Simulation summary

When MgZnSiGeO$_{6}$ in R3 is calculated with PBE, the energy of mixing from MgZnGe2O6 and MgZnSi2O6 in the R3 structure is 5.882 meV/atom.